Calculated properties

| Formula | Symmetry | System | lab value | Theory | Remark | Calculated bandgap [eV] |
|---|---|---|---|---|---|---|
| BaAsH | P2₁/m, monoclinic | - | - | r2SCAN meta-GGA | - | 0.85 |
| Cs₅K₃S₂Se₂ | Cm, monoclinic | -2.4% uniaxial strain along [100] | - | MS0 | - | 2.49 |
| KTlGeCl₆ | F4̄3m, cubic | on the lattice of CsKGeCl6 | - | mTASK | - | 3.85 |
| In₂PAs | Pmc2₁, orthorhombic | - | - | DFT (PBEsol) | doubtful: the gap is so narrow that the bands may be crossed or inverted | 0.12 |
| Y₃Zr | Pm3̄m, cubic | - | - | SOGGA | - | 0.00 |
| TiAuIn₂ | P4/mmm, tetragonal | -3.6% uniaxial strain along [001] | - | HSE12s+SOC | - | 0.00 |
| La₂Zn₂GeIn | Amm2, orthorhombic | - | - | HSE06 hybrid DFT | - | 0.00 |
| wurtzite aluminium nitride | - | -2.25% biaxial strain in the (11-20) plane | unstrained AlN (wurtzite, P63mc): band gap 6.0 eV (300 K) | PBE0 | - | 6.50 |